DFT results

substitution of Ti by Co at the coherent interface formed by C54 TiSi2(001) and the O-terminated (0001) surface of α-quartz SiO2, one solute atom per 0.59 nm², matched at 1:1 surface cells, rotated by 0.1°, SiO2 strained by -2.9% and -3.4%, with a the shortest axis and c the longest; PBEsol (remark: the same calculation in r2SCAN missed its lab check; an idealized interface, with no sites tried inside the SiO2; the conductor would break within itself first; the fracture surfaces are metastable; the bare oxygen-rich face may have a lower form); Δ(2γ_int) per solute atom in the Rice-Wang model, solute on the TiSi2 fracture surface (negative = embrittling): -1.05 eV